{"formula": "KSi", "sg": "P3m1, No. 156", "xc": "LDA", "density of states N(E) averaged over approximately EF ± 0.2 eV [states/eV per atom]": 0.353, "mean Fermi speed [10⁵ m/s]": 3.543}
{"formula": "SrCaAl2", "sg": "Amm2", "xc": "PBEsol", "density of states N(E) averaged over approximately EF ± 0.2 eV [states/eV per atom]": 0.558, "mean Fermi speed [10⁵ m/s]": 4.908, "Voigt–Reuss–Hill shear modulus [GPa]": 21.45, "VRH Young's modulus [GPa]": 52.41, "free-carrier plasma energy averaged over all directions [eV]": 3.942, "ρ × λ (directional average) [10⁻¹⁶ Ω m²]": 19.09}
{"formula": "In4CuNi", "sg": "P4/mmm, No. 123", "case": "same cell size and shape as NiAgIn4", "xc": "PBEsol", "density of states N(E) averaged over approximately EF ± 0.2 eV [states/eV per atom]": 0.391, "free-carrier plasma energy averaged over all directions [eV]": 7.024, "in-plane Drude plasma frequency [eV]": 7.157, "intraband plasma energy for polarisation parallel to the c axis [eV]": 6.751, "ρ × λ (directional average) [10⁻¹⁶ Ω m²]": 10.59, "basal-plane ρλ [10⁻¹⁶ Ω m²]": 10.24}
{"formula": "MgTiPt2", "sg": "P4/mmm", "xc": "HSE06", "density of states N(E) averaged over approximately EF ± 0.2 eV [states/eV per atom]": 0.309, "spin polarisation near the Fermi level [%]": 11.06, "maximum local spin moment [Bohr magnetons]": 0.645}
{"formula": "HgNiYGe2", "sg": "I-4m2, No. 119", "xc": "LDA (VWN)", "density of states N(E) averaged over approximately EF ± 0.2 eV [states/eV per atom]": 0.265}
{"formula": "Pt3Cu2", "sg": "P-3m1, No. 164", "xc": "LDA", "density of states N(E) averaged over approximately EF ± 0.2 eV [states/eV per atom]": 1.476}
{"formula": "AgNi2VS4", "sg": "P-42m", "xc": "r2SCAN", "density of states N(E) averaged over approximately EF ± 0.2 eV [states/eV per atom]": 0.540, "spin polarisation near the Fermi level [%]": -97.51, "maximum local spin moment [Bohr magnetons]": 0.754}
{"formula": "ScHf2N", "sg": "P63/mmc, No. 194", "case": "uniaxial strain ∥ [11-20]: -1.2%", "xc": "r2SCAN", "density of states N(E) averaged over approximately EF ± 0.2 eV [states/eV per atom]": 0.832, "strain energy Es [meV per atom]": 1.912, "uniaxial stress σ (positive in tension) [GPa]": -2.844}
{"formula": "RuSc2Mg", "sg": "P4/mmm, No. 123", "xc": "PBEsol", "density of states N(E) averaged over approximately EF ± 0.2 eV [states/eV per atom]": 0.535, "mean Fermi speed [10⁵ m/s]": 3.520}
{"formula": "ZnNiAuLa", "sg": "R3m, No. 160", "xc": "HSE06", "density of states N(E) averaged over approximately EF ± 0.2 eV [states/eV per atom]": 0.483, "mean Fermi speed [10⁵ m/s]": 5.724}
{"formula": "In4NP2As", "sg": "R3m, No. 160", "case": "under 2 GPa", "xc": "LDA", "density of states N(E) averaged over approximately EF ± 0.2 eV [states/eV per atom]": 0.083}
{"formula": "WNb4C2N3", "sg": "P-6m2, No. 187", "xc": "HSEsol", "density of states N(E) averaged over approximately EF ± 0.2 eV [states/eV per atom]": 0.290}
{"formula": "Ag4PdCa", "sg": "F-43m, No. 216", "case": "-0.5% isotropic strain within the (111) plane", "xc": "SCAN", "density of states N(E) averaged over approximately EF ± 0.2 eV [states/eV per atom]": 0.258}
{"formula": "GeSe2", "sg": "C222, No. 21", "case": "same cell size and shape as SiSe2", "xc": "optB88-vdW", "density of states N(E) averaged over approximately EF ± 0.2 eV [states/eV per atom]": 0.229, "mean Fermi speed [10⁵ m/s]": 2.721}
{"formula": "Ga2IrRu", "sg": "P4/mmm, No. 123", "xc": "r2SCAN", "density of states N(E) averaged over approximately EF ± 0.2 eV [states/eV per atom]": 0.324}
{"formula": "RuZr2N3", "sg": "P-3m1, No. 164", "case": "same cell size and shape as Zr2NbN3", "xc": "mTASK", "density of states N(E) averaged over approximately EF ± 0.2 eV [states/eV per atom]": 0.296}
{"formula": "Zn2Ca", "sg": "Imma, No. 74", "xc": "HSE06", "density of states N(E) averaged over approximately EF ± 0.2 eV [states/eV per atom]": 0.413}
{"formula": "Fe5Ga", "sg": "Cmmm", "case": "-0.8% biaxial strain in the (001) plane", "xc": "HSE06", "density of states N(E) averaged over approximately EF ± 0.2 eV [states/eV per atom]": 0.295, "spin polarisation near the Fermi level [%]": -27.94, "maximum local spin moment [Bohr magnetons]": 3.072, "strain energy Es [meV per atom]": 0.847, "average of the two in-plane principal stresses (tension taken as positive) [GPa]": -1.089}
{"formula": "NiPt2Ir", "sg": "Pmmm, No. 47", "xc": "MN15-L", "density of states N(E) averaged over approximately EF ± 0.2 eV [states/eV per atom]": 1.547, "mean Fermi speed [10⁵ m/s]": 2.526, "spin polarisation near the Fermi level [%]": 5.01, "maximum local spin moment [Bohr magnetons]": 0.120}
{"formula": "Ru2ZrSc", "sg": "P4/mmm, No. 123", "xc": "r²SCAN+rVV10", "density of states N(E) averaged over approximately EF ± 0.2 eV [states/eV per atom]": 0.358, "mean Fermi speed [10⁵ m/s]": 7.286}
{"formula": "PdTiP", "sg": "P-62m, No. 189", "xc": "PBEsol", "density of states N(E) averaged over approximately EF ± 0.2 eV [states/eV per atom]": 0.847, "Voigt–Reuss–Hill shear modulus [GPa]": 85.31, "VRH Young's modulus [GPa]": 222.3, "C11 [GPa]": 301.5, "C12 [GPa]": 149.3, "C13 [GPa]": 132.3}
{"formula": "CuIrSc2", "sg": "Fm-3m, No. 225", "xc": "LDA", "density of states N(E) averaged over approximately EF ± 0.2 eV [states/eV per atom]": 0.612, "mean Fermi speed [10⁵ m/s]": 4.724}
{"formula": "HfVSn", "sg": "I4/mmm", "xc": "r²SCAN+SOC", "density of states N(E) averaged over approximately EF ± 0.2 eV [states/eV per atom]": 0.560}
{"formula": "Al2In2N3Sb", "sg": "Pm, No. 6", "xc": "r²SCAN+SOC", "density of states N(E) averaged over approximately EF ± 0.2 eV [states/eV per atom]": 0.121}
{"formula": "Al3Ru3W2", "sg": "P-6m2, No. 187", "case": "same cell size and shape as W2Ru3Ir3", "xc": "PBEsol", "density of states N(E) averaged over approximately EF ± 0.2 eV [states/eV per atom]": 0.659}
{"formula": "TiCoGe", "sg": "P63/mmc", "xc": "HISS", "remark": "doubtful: a missing or small moment may come from starting with too little spin, or none", "density of states N(E) averaged over approximately EF ± 0.2 eV [states/eV per atom]": 0.399}
{"formula": "La2Ni2GeP", "sg": "P-6m2", "xc": "HSE06", "density of states N(E) averaged over approximately EF ± 0.2 eV [states/eV per atom]": 0.373}
{"formula": "TaIrPtNi", "sg": "I-4m2", "xc": "r²SCAN+rVV10", "density of states N(E) averaged over approximately EF ± 0.2 eV [states/eV per atom]": 0.668, "mean Fermi speed [10⁵ m/s]": 3.618, "free-carrier plasma energy averaged over all directions [eV]": 4.771, "in-plane Drude plasma frequency [eV]": 4.298, "intraband plasma energy for polarisation parallel to the c axis [eV]": 5.600, "ρ × λ (directional average) [10⁻¹⁶ Ω m²]": 10.86}
{"formula": "BaIrNiCu", "sg": "R3m", "xc": "LDA", "density of states N(E) averaged over approximately EF ± 0.2 eV [states/eV per atom]": 0.728, "mean Fermi speed [10⁵ m/s]": 2.368}
{"formula": "Nb2IrPt5", "sg": "I4/mmm", "case": "-1% uniaxial strain along [100]", "xc": "r2SCAN", "density of states N(E) averaged over approximately EF ± 0.2 eV [states/eV per atom]": 0.898, "strain energy Es [meV per atom]": 1.625, "uniaxial stress σ (positive in tension) [GPa]": -3.438}
{"formula": "Al4N3P", "sg": "P3m1, No. 156", "case": "under 9 GPa", "xc": "r2SCAN", "density of states N(E) averaged over approximately EF ± 0.2 eV [states/eV per atom]": 0.037}
{"formula": "Mg3RhAg2", "sg": "P4/mmm", "xc": "HSE06", "density of states N(E) averaged over approximately EF ± 0.2 eV [states/eV per atom]": 0.226}